Calculated properties

amorphous SiBCN with 8% H (modelled as Si28B24N54C8H10), one NO molecule, at one cell's bottleneck, in a ring of 2 Si, 5 B, 2 C and 5 N atoms, centred 1.23 Å from the nearest atom of the undisturbed glass, closest contact O to H 1.81 Å by r2SCAN+rVV10 (remark: the glass is a bond-switching model; the search can miss sites where the gas takes an electron or reacts; for the intact gas, which may also react with the glass) → hop length 3.1 Å, max net atomic shift over the hop (glass atoms only) 0.6 Å, migration energy Em for that individual jump from its shallower side, computed with coarser settings 0.21 eV, saddle-point energy of that single hop relative to its lower-energy endpoint (lower-precision settings) 1.74 eV
amorphous SiOₓ with x = 1.5 (modelled as Si44O66), one N2 molecule, at one cell's bottleneck, in a ring of 6 Si and 6 O atoms, centred 1.96 Å from the nearest atom of the undisturbed glass, closest contact N to O 2.44 Å by r2SCAN+rVV10 (remark: the glass is a bond-switching model) → hop length 6.6 Å, max net atomic shift over the hop (glass atoms only) 0.1 Å, migration energy Em for that individual jump from its shallower side, computed with coarser settings 1.85 eV, saddle-point energy of that single hop relative to its lower-energy endpoint (lower-precision settings) 1.97 eV